LuInGa2 [P4/mmm] by GGA-PBE → calculated band-gap energy 0.0 eV
BiAlF6 [Fm-3m] by r²SCAN → ΔHf -3.2 eV/atom
TeO2 [P-421m] by GGA-PBEsol → electron band mass 1.08 mₑ
Li2MgPt [F-43m] by r²SCAN → net magnetic moment μ 0.0 μB per atom
MoAlB MAB phase [Cmcm] by r²SCAN → ρ(300 K) for 8 nm × 8 nm wire from r2SCAN 24.3 uOhm cm
LiSiAsS [P3m1] by r²SCAN → average volume per atom 21 A^3/atom
SrHgS2 [Pnnm] by r²SCAN → average volume per atom 28 A^3/atom
wurtzite BeS [P6_3mc] by HSE06 → average volume per atom 14 A^3/atom
Ti2NCl2 MXene by r2SCAN+rVV10 → ΔHf -2.0 eV/atom
AgP8I [Pc] by r²SCAN → D_calc 3.00 g/cm^3, energy relative to the most stable decomposition products 37 meV/atom, E_coh 3.15 eV/atom
Ba5In5Bi [P-6m2] by r²SCAN → ΔHf -0.7 eV/atom
LiYPd [P-62m] by r²SCAN → average volume per atom 20 A^3/atom
Li4Sr3CaAs4 [P6_3mc] by r2SCAN, of the electrons alone, at long wavelengths → linear birefringence 0.258, refractive index (RI) 2.772
ZrVP [Pnma] by r²SCAN → width of the photon-energy range with indefinite permittivity 0.00 eV, chroma C* 3, lightness index L* 77, redness (a*) 2, b* color value (+ yellow, − blue) 2, lowest principal plasma energy 2.62 eV
Ag4VO4 [I-4] by r2SCAN+rVV10 → average volume per atom 14 A^3/atom
BaNiTe2 [P4/nmm] by r2SCAN+rVV10 → average volume per atom 29 A^3/atom
Y5InGe2 [Cmcm] by r²SCAN → net transport spin polarization along the majority-spin direction 0.0 %, ωp,min over all directions 0.86 eV, maximum plasma frequency over all directions 1.03 eV, ρλ 87.3 10⁻¹⁶ Ω m², product of bulk resistivity and mean free path along the most favourable axis 83.7 10⁻¹⁶ Ω m², resistivity times electron mean free path along the axis where the product is largest 93.5 10⁻¹⁶ Ω m²
Nb3Te4 [P6_3/m] by a learned potential, quasi-harmonic to first order, on a structure that the potential relaxed and DFT didn't → linear thermal expansion coefficient αc at 300 K calculated with a machine learning interatomic potential 11.6 ppm/°C
MgAuSb [P6_3mc] by GGA-PBE → net magnetic moment μ 0.0 μB per atom
LiYSi [P-62m] by r²SCAN → ΔHf -0.7 eV/atom
LiAlBr4 [P2_1/m], window: 120 400 by GGA-PBEsol → position of the strongest Raman peak between 120 and 400 cm⁻¹ 203 1/cm, absolute Raman efficiency of the dominant line in the 120–400 cm⁻¹ window 223.5 10⁻⁹ per cm and steradian, combined scattering efficiency of all Raman peaks from 120 to 400 cm⁻¹ (longitudinal optical phonons omitted) 285.9 10⁻⁹ per cm and steradian, integrated intensity of the strongest Raman peak between 120 and 400 cm⁻¹ relative to the total above 50 cm⁻¹ (LO modes excluded) 44 %, highest zone-centre vibrational wavenumber excluding the longitudinal-optical (LO) shift 414 1/cm
K2Ca(CO3)2 [R-3m] by HSE06 → high-frequency dielectric constant 2.36, lowest zone-center optical phonon frequency 61 1/cm, ω_max(Γ) with LO–TO splitting 1597 1/cm, Pekar factor 1/ε∞ − 1/ε_0 0.280
Li4TiO4 [Cmcm] by r²SCAN → average volume per atom 10 A^3/atom
LiIrB [Fddd] by r²SCAN → width of the photon-energy range with indefinite permittivity 0.00 eV, chroma C* 1, lightness index L* 73, redness (a*) 1, b* color value (+ yellow, − blue) 1, lowest principal plasma energy 1.47 eV
NbW2B4 [Immm] by r²SCAN → calculated band-gap energy 0.0 eV
CsLiCl2 [P4/nmm] by PBEsol, at 300 K with vibrations → vibrationally corrected PBEsol equilibrium volume at 300 K 28.72 A^3/atom
KSnAs [P63mc], temperature: 600, doping: 20 by a relaxation time of 10 fs in r2SCAN with spin-orbit coupling → doping-optimized n-type power factor at 600 K for a 10 fs scattering time 50.9 μW/(cm K²), maximum p-type power factor at 600 K (τ = 10 fs) 14.2 μW/(cm K²)
HgHCO3 [P-1] by the Bethe-Salpeter equation (on r2SCAN's bands) → Bethe-Salpeter binding energy Eb of the first singlet exciton 0.982 eV, energy of the first bright exciton relative to the lowest singlet exciton 52 meV, energy difference ΔE between the first non-dark singlet state and the lowest singlet state 52 meV, total oscillator strength of the first bright excitonic transition 5.80 per nm³, f_osc (first bright exciton, optimal polarization) 17.4 per nm³, singlet–triplet exchange splitting of the lowest exciton 708.6 meV
Rb2Ge2Si2O7 [P-31m] by r2SCAN+rVV10 → D_calc 3.98 g/cm^3, energy relative to the most stable decomposition products 32 meV/atom, E_coh 5.40 eV/atom
Rb2Te2 [Pbam] by r2SCAN+rVV10 → lowest zone-center optical phonon frequency 26 1/cm, ω_max(Γ) with LO–TO splitting 165 1/cm
Li2CuP [Cmcm] by HSE06 → calculated direct gap Eg^dir 0.91 eV
TaSeS2 [P2_1/m] by r²SCAN → total solar absorptance of a smooth, flat surface 56 %, −ε′/ε″ (633 nm) 0.00, reflectance at 633 nm 43 %, visible light transmittance of a film 10 nm thick 57 %